1. Cd3HgSe4 in R3m: r2SCAN meta-GGA Debye temperature from elastic wave velocities 170.2 K